Compound  Symmetry  Method  Remark  Static dielectric constant
copper tantalum niobium oxide (Cu$_4$TaNb$_3$O$_{12}$)  C2  DFT (PBEsol)  doubtful  17.1